TiWO5 (space group Pmm2) was studied in PBEsol, where its average DOS within approximately ±0.4 eV of the Fermi level equals 0.119 states/eV per atom.
Within N12-SX, a neutral interstitial Cu atom in Ba2TaAs3 (space group Cmcm) (calculated in a cell of 24 atoms) is found to have an average DOS within approximately ±0.4 eV of the Fermi level of 0.179 states/eV per atom.
V12RuGe3 (space group Pmmm) was studied in PBEsol, where its average DOS within approximately ±0.4 eV of the Fermi level equals 0.999 states/eV per atom.
Within r²SCAN, BaPt2Au3 (space group P6/mmm) (remark: doubtful) is found to have an average DOS within approximately ±0.4 eV of the Fermi level of 0.358 states/eV per atom.
Within BEEF-vdW, Sn-site Sb in SnGe11 (space group R3) (1/4 substitution) is found to have an average DOS within approximately ±0.4 eV of the Fermi level of 0.163 states/eV per atom.
Ga-site Ge in AuZn4Ga (space group P4/mmm) (1/4 substitution) was studied in HISS, where its average DOS within approximately ±0.4 eV of the Fermi level equals 0.185 states/eV per atom.
Within PBEsol, Ge substituting for Si (site 1 of 3) in Co2Ni3Si10 (space group I4/mmm) (5% Ge) is found to have an average DOS within approximately ±0.4 eV of the Fermi level of 0.188 states/eV per atom.
Within PBEsol, vanadium-site Hf in VRu2Zn (space group P4/mmm) (doped with 25% hafnium) is found to have an average DOS within approximately ±0.4 eV of the Fermi level of 0.772 states/eV per atom.
A neutral interstitial H atom in Ti5P3 (space group P6_3/mcm) (calculated in a cell of 32 atoms) was studied in WC, where its average DOS within approximately ±0.4 eV of the Fermi level equals 0.857 states/eV per atom.
Y4GaTeSe2 (space group P2/m) was studied in HSE06, where its average DOS within approximately ±0.4 eV of the Fermi level equals 0.313 states/eV per atom.
Within r2SCAN+SOC, a neutral vacancy on the Pt sublattice in PtNi3GeSi3 (space group R3) (calculated in a cell of 32 atoms) is found to have an average DOS within approximately ±0.4 eV of the Fermi level of 0.390 states/eV per atom.
Neutral Zr on the Sb site (next to 6 Sb, 3 Ti and 4 Zr) in ordered Zr0.5Ti0.5Sb (space group P2_1) (calculated in a cell of 32 atoms) was studied in r2SCAN+SOC, where its average DOS within approximately ±0.4 eV of the Fermi level equals 0.621 states/eV per atom.
Within PBEsol, a neutral Pd vacancy (site 1 of 2) in Pd3Au12In (space group P4/mmm) (32-atom cell) is found to have an average DOS within approximately ±0.4 eV of the Fermi level of 0.317 states/eV per atom.
Neutral vanadium on the Ir site in V6IrGa (space group Pm-3) (calculated in a cell of 32 atoms) was studied in PBEsol, where its average DOS within approximately ±0.4 eV of the Fermi level equals 0.942 states/eV per atom.
A neutral Y-on-Ag antisite in YPdAuAg (space group I-4m2) (32-atom cell) was studied in r2SCAN+SOC, where its average DOS within approximately ±0.4 eV of the Fermi level equals 0.452 states/eV per atom.
Within HISS, Cu-site Co in Nb4Cu3 (space group Cmmm) (1/12 substitution) is found to have an average DOS within approximately ±0.4 eV of the Fermi level of 0.675 states/eV per atom.